Simulation summary

formula & symmetry & system & experiment & theory & remark & result \\
\hline
ZrBeSi & P63/mmc & +1.5% biaxial strain in the (10-10) plane & - & r2SCAN meta-GGA & without LO-TO splitting & highest zone-center phonon 672 cm⁻¹ \\
Hg5 Mg1 Se3 Te3 & P3m1, no. 156 & - & - & DFT (PBEsol) & doubtful: the k-mesh, or the interpolation on it, may be too coarse & transverse speed of sound in a polycrystal 1.239 km/s; elastic Debye temperature 132.2 K \\
vanadium selenide V2Se5 & I4/mmm, no. 139 & - & - & revPBE & doubtful: it includes the strain energy of another functional's geometry & formation energy -0.18 eV per atom \\
Al4 As1 P1 Sb2 & Cm, no. 8 & +1% (100) biaxial strain & - & DFT (PBEsol) & - & longest distance from As to its first shell of neighbours 2.565 Å; strain normal to the (100) plane -0.540 % \\
TiW2NbSi4 & Pmm2 & +2.4% uniaxial strain along [100] & - & revTPSS & - & density of states within about 0.2 eV of the Fermi level 0.505 states/eV per atom \\
strontium titanium molybdenum sulfide Sr2TiMoS6 & I4/m, no. 87 & - & - & DFT (PBE) & - & formation energy -1.32 eV per atom \\
manganese iron cobalt germanide MnFeCoGe & F-43m, no. 216 & - & - & DFT (PBE) & - & density of states within about 0.2 eV of the Fermi level 0.599 states/eV per atom; mean Fermi velocity 1.639 10⁵ m/s; spin polarisation near the Fermi level 90.70 %; largest spin moment on one atom 2.623 μB \\
TaP & P-6m2 & -2.25% biaxial strain in the (11-20) plane, other dimensions held & - & PET-OMat-S (machine-learned potential) & - & energy relative to the unstrained cell 26.99 meV/atom; mean in-plane stress, positive in tension -12.67 GPa \\
gold aluminum oxide AuAlO3 & C2/c, no. 15 & - & - & DFT (PBE) & - & electron effective mass 1.10 electron masses \\
chromium nickel selenide CrNiSe2 & P-3m1, no. 164 & at 2.5 gigapascals & - & DFT (PBEsol) & - & density of states within about 0.2 eV of the Fermi level 0.613 states/eV per atom; mean Fermi velocity 3.355 10⁵ m/s; spin polarisation near the Fermi level 53.26 %; largest spin moment on one atom 2.518 μB \\
Cd1 Fe2 O8 Sb2 Sr2 & I4/mmm, no. 139 & - & - & optB86b-vdW+U & doubtful: the average over energy may be far from the value at the Fermi level itself, and can even change the other way & density of states within about 0.4 eV of the Fermi level 0.099 states/eV per atom; spin polarisation near the Fermi level 26.10 % \\
cubic CsPbCl3 & Pm-3m & - & longitudinal speed of sound = 2.594 km/s (cubic perovskite, single crystal, 323 K, isotropic Hill average from single-crystal elastic constants, ultrasonic pulse), transverse speed of sound = 1.166 km/s (cubic perovskite, 323 K, isotropic Hill average from single-crystal constants, pulse ultrasonic elastic constants), Debye temperature = 119 K (cubic perovskite, 323 K, from elastic constants, from Hill average velocities, pulse ultrasonic elastic constants) & PET-OMat-S (machine-learned potential) & - & longitudinal speed of sound in a polycrystal 2.961 km/s; transverse speed of sound in a polycrystal 1.544 km/s; elastic Debye temperature 153.4 K \\
As1 Fe4 P1 & P4mm, no. 99 & - & - & DFT (PBEsol) & - & volume 11.5 Å³ per atom \\
tetragonal HfO2 & - & - & - & DFT-LDA & - & energy relative to the fluorite structure -18.17 meV/atom \\
Ge3 Si1 & P-6m2, no. 187 & - & - & DFT (PBEsol) & - & lowest optical phonon at the zone centre (negative if imaginary) 49.77 cm⁻¹ \\
Cu-Mn compound Cu3Mn & Pmmm, no. 47 & - & - & r2SCAN meta-GGA & not the ground state & magnetic moment 1.01 μB per atom \\
Ca1 Cl1 F1 & P63/mmc, no. 194 & +2% (11-20) biaxial strain & - & PBE+D3(BJ) & - & theoretical smallest direct gap 5.636 eV \\
Ag5 As1 Br2 & R-3m, no. 166 & - & - & MACE-MPA-0 (machine-learned potential) & - & formation energy -0.10 eV per atom \\
Ti3NiSi4 & Pm & - & - & RPBE & - & density of states within about 0.2 eV of the Fermi level 0.597 states/eV per atom \\
NbWS3Te & Pm & +1% biaxial strain in the (001) plane & - & PBE+D3(BJ) & - & longest distance from Nb to its first shell of neighbours 2.499 Å; strain normal to the (001) plane -0.289 % \\
silver antimonide Ag2Sb & P4/nmm, no. 129 & - & - & DFT (PBEsol) & - & density of states within about 0.2 eV of the Fermi level 0.357 states/eV per atom \\
Au2PdSn & P-6m2 & - & - & DFT (PBEsol) & doubtful & mean Fermi velocity 6.878 10⁵ m/s \\
Br2 Co1 S2 V1 & - & 2D sheet, biaxially strained in plane by +1.5% & - & DFT-LDA & - & magnetic moment 0.33 μB per atom \\
C6 Nb1 Si5 & P3m1, no. 156 & +1.6% (0001) biaxial strain & - & GFN1-xTB (tight binding) & - & density of states within about 0.4 eV of the Fermi level 0.299 states/eV per atom; energy relative to the unstrained cell 7.938 meV/atom; mean in-plane stress, positive in tension 6.493 GPa \\